Simulation summary

PBE+D3(BJ) run on Nb2CS2 (space group R-3m, rhombohedral) finished: average DOS within approximately ±0.2 eV of the Fermi level = 0.293 states/eV per atom
PBEsol run on RuB2 (space group Pmmn), neutral B vacancy, 24-atom cell, Ru-rich finished: E_form = 0.80 eV
PBEsol run on TiWSi4 (space group F222, orthorhombic), (1 1 0) face, 8.1 Å thick film finished: surface energy = 2.64 J m⁻²
PBEsol run on ordered Cd0.5Zn0.5O (space group P3m1, trigonal), (11-20) face, 8.4 Å thick film finished: ionisation energy = 5.79 eV